When Ag2Mg3Rh (No. 123) is calculated with DFT-LDA, the formation energy is -0.35 eV per atom.